{"compound": "Sn3Ga3AuCu2Zr3", "space_group": "P-1, No. 2", "method": "GGA-PBEsol", "K_0 [GPa]": 116}
{"compound": "TaZrLaO6", "space_group": "P-31c, No. 163", "method": "GGA-PBEsol", "K_0 [GPa]": 141}
{"compound": "AuCd2AlSe4", "space_group": "I-42m", "method": "GGA-PBEsol", "K_0 [GPa]": 60}
{"compound": "AgPdZr", "space_group": "P4/nmm, No. 129", "method": "GGA-PBEsol", "K_0 [GPa]": 133}
{"compound": "SnAuAg", "space_group": "F-43m, No. 216", "method": "PET-MAD-S 1.6 (machine-learned potential)", "K_0 [GPa]": 80}
{"compound": "NiCo3ScMg", "space_group": "R3m, No. 160", "method": "GGA-PBEsol", "K_0 [GPa]": 147}
{"compound": "AlCuPtTi", "space_group": "F-43m, No. 216", "method": "GGA-PBEsol", "K_0 [GPa]": 180}
{"compound": "ZnRhRuV", "space_group": "F-43m, No. 216", "method": "MACE-MPA-0 (machine-learned potential)", "K_0 [GPa]": 220}
{"compound": "AgPt3Ru2", "space_group": "P4/mmm, No. 123", "method": "HSE06 hybrid DFT", "K_0 [GPa]": 236}
{"compound": "PdYP", "space_group": "F-43m, No. 216", "method": "DFT-LDA", "K_0 [GPa]": 128}
{"compound": "Ag2Ti", "space_group": "P6/mmm, No. 191", "method": "GGA-PBEsol", "K_0 [GPa]": 130}
{"compound": "Al3Au4", "space_group": "I4/mmm, No. 139", "method": "GGA-PBEsol", "K_0 [GPa]": 136}
{"compound": "PbHgCuAgSe4", "space_group": "I-4, No. 82", "method": "GGA-PBEsol", "K_0 [GPa]": 55}
{"compound": "Zn2Au2ZrSr", "space_group": "P-3m1, No. 164", "method": "HSE06 hybrid DFT", "K_0 [GPa]": 70}
{"compound": "CdCu2SiSe3Te", "space_group": "Cm, No. 8", "method": "PET-OMat-S (machine-learned potential)", "K_0 [GPa]": 56}
{"compound": "AlGa2P2Sb", "space_group": "Cm, No. 8", "method": "DFT-LDA", "K_0 [GPa]": 78}
{"compound": "BaSI", "space_group": "Immm", "method": "GGA-PBEsol", "K_0 [GPa]": 20}
{"compound": "Li2SiS3", "space_group": "Cc, No. 9", "method": "GGA-PBEsol", "K_0 [GPa]": 37}
{"compound": "Mg2AsCl", "space_group": "P4/mmm", "method": "PET-MAD-S 1.6 (machine-learned potential)", "K_0 [GPa]": 57}
{"compound": "Cd2Zn2SSe2Te", "space_group": "P1, No. 1", "method": "GGA-PBEsol", "K_0 [GPa]": 57}
{"compound": "AlLaLi2Te4", "space_group": "P2/m, No. 10", "method": "GGA-PBEsol", "K_0 [GPa]": 36}
{"compound": "YInO3", "space_group": "Pnma", "method": "GGA-PBEsol", "K_0 [GPa]": 157}
{"compound": "Cd4HgS4Te", "space_group": "Imm2", "method": "PET-OMat-S (machine-learned potential)", "K_0 [GPa]": 48}
{"compound": "LaY2In", "space_group": "Pmm2", "method": "GGA-PBEsol", "K_0 [GPa]": 44}
{"compound": "Ga2CuAu4Y", "space_group": "P4/mmm, No. 123", "method": "GGA-PBEsol", "K_0 [GPa]": 117}
{"compound": "Ga2NiRhSr", "space_group": "I-4m2, No. 119", "method": "GGA-PBEsol", "K_0 [GPa]": 80}
{"compound": "AgV3Hf2", "space_group": "R-3m, No. 166", "method": "MACE-MPA-0 (machine-learned potential)", "K_0 [GPa]": 129}
{"compound": "Zn4WTi", "space_group": "F-43m, No. 216", "method": "MACE-MPA-0 (machine-learned potential)", "K_0 [GPa]": 177}
{"compound": "WZn3N4", "space_group": "I-42m, No. 121", "method": "GGA-PBEsol", "K_0 [GPa]": 164}
{"compound": "Pt2Sr3BaI2", "space_group": "Pm, No. 6", "method": "GGA-PBEsol", "K_0 [GPa]": 32}
{"compound": "Al3Cu2Ti3", "space_group": "P3m1, No. 156", "method": "PET-OMat-S (machine-learned potential)", "K_0 [GPa]": 98}
{"compound": "La3ZnIn2", "space_group": "P4/mmm", "method": "r2SCAN meta-GGA", "K_0 [GPa]": 49}